{"formula": "HfTi3Bi2", "sg": "C2/m", "xc": "DFT-r2SCAN", "Hf 5d partial density of states at the Fermi level per eV per Hf atom": 0.63, "Ti 3d partial density of states at the Fermi level per eV per Ti atom": 0.68, "Bi 6s partial density of states at the Fermi level per eV per Bi atom": 0.010, "Bi 6p partial density of states at the Fermi level per eV per Bi atom": 0.12}
{"formula": "La2MgIr4Si3", "sg": "P-4m2", "xc": "DFT-r2SCAN", "La 5d partial density of states at the Fermi level per eV per La atom": 0.96, "La 4f partial density of states at the Fermi level per eV per La atom": 0.10, "Ir 5d partial density of states at the Fermi level per eV per Ir atom": 0.47, "Si 3p partial density of states at the Fermi level per eV per Si atom": 0.56}
{"formula": "PdAu6Al2", "sg": "C2/m", "xc": "DFT-r2SCAN", "Pd 4d partial density of states at the Fermi level per eV per Pd atom": 0.24, "Au 5d partial density of states at the Fermi level per eV per Au atom": 0.092, "Al 3p partial density of states at the Fermi level per eV per Al atom": 0.36}
{"formula": "Mg2PtCu3", "sg": "R-3m", "xc": "DFT-r2SCAN", "Pt 5d partial density of states at the Fermi level per eV per Pt atom": 0.11, "Cu 3d partial density of states at the Fermi level per eV per Cu atom": 0.079}
{"formula": "HfTi2Pd4As4", "sg": "Pm", "xc": "DFT-r2SCAN", "Hf 5d partial density of states at the Fermi level per eV per Hf atom": 0.21, "Ti 3d partial density of states at the Fermi level per eV per Ti atom": 0.38, "Pd 4d partial density of states at the Fermi level per eV per Pd atom": 0.068, "As 4s partial density of states at the Fermi level per eV per As atom": 0.003, "As 4p partial density of states at the Fermi level per eV per As atom": 0.063}
{"formula": "Fe3InSnS2", "sg": "R-3m", "xc": "DFT-r2SCAN", "Fe 3d partial density of states at the Fermi level per eV per Fe atom": 0.47, "In 5s partial density of states at the Fermi level per eV per In atom": 0.17, "In 5p partial density of states at the Fermi level per eV per In atom": 0.11, "Sn 5s partial density of states at the Fermi level per eV per Sn atom": 0.049, "Sn 5p partial density of states at the Fermi level per eV per Sn atom": 0.17, "S 3p partial density of states at the Fermi level per eV per S atom": 0.16}
{"formula": "Y4AuS2", "sg": "Cmcm", "xc": "DFT-r2SCAN", "Y 4d partial density of states at the Fermi level per eV per Y atom": 0.61, "Au 5d partial density of states at the Fermi level per eV per Au atom": 0.067, "S 3p partial density of states at the Fermi level per eV per S atom": 0.050}
{"formula": "La2EuPt3Pb3", "sg": "Amm2", "xc": "DFT-r2SCAN", "La 5d partial density of states at the Fermi level per eV per La atom": 0.35, "La 4f partial density of states at the Fermi level per eV per La atom": 0.050, "Eu 5d partial density of states at the Fermi level per eV per Eu atom": 0.25, "Eu 4f partial density of states at the Fermi level per eV per Eu atom": 1.68, "Pt 5d partial density of states at the Fermi level per eV per Pt atom": 0.14, "Pb 6s partial density of states at the Fermi level per eV per Pb atom": 0.020}
{"formula": "YRuGa2", "sg": "Pnma", "xc": "DFT-r2SCAN", "Y 4d partial density of states at the Fermi level per eV per Y atom": 0.37, "Ru 4d partial density of states at the Fermi level per eV per Ru atom": 0.47, "Ga 4s partial density of states at the Fermi level per eV per Ga atom": 0.015, "Ga 4p partial density of states at the Fermi level per eV per Ga atom": 0.20}
{"formula": "NbCo4In", "sg": "F-43m", "xc": "DFT-r2SCAN", "Nb 4d partial density of states at the Fermi level per eV per Nb atom": 0.36, "Co 3d partial density of states at the Fermi level per eV per Co atom": 1.27, "In 5s partial density of states at the Fermi level per eV per In atom": 0.011, "In 5p partial density of states at the Fermi level per eV per In atom": 0.091}
{"formula": "Y2Ag3Al5", "sg": "Ibam", "xc": "DFT-r2SCAN", "Y 4d partial density of states at the Fermi level per eV per Y atom": 0.75, "Ag 4d partial density of states at the Fermi level per eV per Ag atom": 0.058, "Al 3p partial density of states at the Fermi level per eV per Al atom": 0.28}
{"formula": "Mg2Co12As7", "sg": "P-6", "xc": "DFT-r2SCAN", "Co 3d partial density of states at the Fermi level per eV per Co atom": 0.31, "As 4s partial density of states at the Fermi level per eV per As atom": 0.017, "As 4p partial density of states at the Fermi level per eV per As atom": 0.11}
{"formula": "Y6BiSe5", "sg": "C2/m", "xc": "r2SCAN+rVV10", "Y 4d partial density of states at the Fermi level per eV per Y atom": 0.70, "Bi 6s partial density of states at the Fermi level per eV per Bi atom": 0.005, "Bi 6p partial density of states at the Fermi level per eV per Bi atom": 0.16, "Se 4p partial density of states at the Fermi level per eV per Se atom": 0.063}
{"formula": "Y2Al2Ge3", "sg": "C2/m", "xc": "DFT-r2SCAN", "Y 4d partial density of states at the Fermi level per eV per Y atom": 1.02, "Al 3p partial density of states at the Fermi level per eV per Al atom": 0.23, "Ge 4s partial density of states at the Fermi level per eV per Ge atom": 0.049, "Ge 4p partial density of states at the Fermi level per eV per Ge atom": 0.25}
{"formula": "Sc4MgZn3", "sg": "R-3m", "xc": "DFT-r2SCAN", "Sc 3d partial density of states at the Fermi level per eV per Sc atom": 1.18, "Zn 3d partial density of states at the Fermi level per eV per Zn atom": 0.019}
{"formula": "Mo2Rh9Pd", "sg": "P4/mmm", "xc": "DFT-r2SCAN", "Mo 4d partial density of states at the Fermi level per eV per Mo atom": 0.55, "Rh 4d partial density of states at the Fermi level per eV per Rh atom": 0.74, "Pd 4d partial density of states at the Fermi level per eV per Pd atom": 0.72}
{"formula": "AgRh4Te8", "sg": "F-43m", "xc": "r2SCAN+rVV10", "Ag 4d partial density of states at the Fermi level per eV per Ag atom": 0.15, "Rh 4d partial density of states at the Fermi level per eV per Rh atom": 0.43, "Te 5s partial density of states at the Fermi level per eV per Te atom": 0.006, "Te 5p partial density of states at the Fermi level per eV per Te atom": 0.66}
{"formula": "Y2Ru5SnB2", "sg": "P4/mbm", "xc": "DFT-r2SCAN", "Y 4d partial density of states at the Fermi level per eV per Y atom": 0.29, "Ru 4d partial density of states at the Fermi level per eV per Ru atom": 1.19, "Sn 5s partial density of states at the Fermi level per eV per Sn atom": 0.011, "Sn 5p partial density of states at the Fermi level per eV per Sn atom": 0.18, "B 2p partial density of states at the Fermi level per eV per B atom": 0.18}
{"formula": "Ti5IrPt4", "sg": "P4/mmm", "xc": "DFT-r2SCAN", "Ti 3d partial density of states at the Fermi level per eV per Ti atom": 0.90, "Ir 5d partial density of states at the Fermi level per eV per Ir atom": 0.27, "Pt 5d partial density of states at the Fermi level per eV per Pt atom": 0.21}
{"formula": "Sr2Ti2O5", "sg": "Cmmm", "xc": "r2SCAN+U", "Sr 4d partial density of states at the Fermi level per eV per Sr atom": 0.003, "Ti 3d partial density of states at the Fermi level per eV per Ti atom": 0.044, "O 2p partial density of states at the Fermi level per eV per O atom": 0.003}
{"formula": "Sc6Si2PSe3", "sg": "C2/m", "xc": "DFT-r2SCAN", "Sc 3d partial density of states at the Fermi level per eV per Sc atom": 0.33, "Si 3p partial density of states at the Fermi level per eV per Si atom": 0.11, "P 3p partial density of states at the Fermi level per eV per P atom": 0.039, "Se 4p partial density of states at the Fermi level per eV per Se atom": 0.046}
{"formula": "CaIn7", "sg": "Fm-3m", "xc": "DFT-r2SCAN", "Ca 3d partial density of states at the Fermi level per eV per Ca atom": 0.41, "In 5s partial density of states at the Fermi level per eV per In atom": 0.14, "In 5p partial density of states at the Fermi level per eV per In atom": 0.35}
{"formula": "Hf13S24", "sg": "P-1", "xc": "DFT-r2SCAN", "Hf 5d partial density of states at the Fermi level per eV per Hf atom": 0.62, "S 3p partial density of states at the Fermi level per eV per S atom": 0.082}
{"formula": "Pd12Au6In", "sg": "R-3", "xc": "DFT-r2SCAN", "Pd 4d partial density of states at the Fermi level per eV per Pd atom": 1.01, "Au 5d partial density of states at the Fermi level per eV per Au atom": 0.19, "In 5s partial density of states at the Fermi level per eV per In atom": 0.052, "In 5p partial density of states at the Fermi level per eV per In atom": 0.14}